Ag2SnS2Se (Cmc21) / PET-OMAD-S (machine-learned potential) / E_form: -0.22 eV atom⁻¹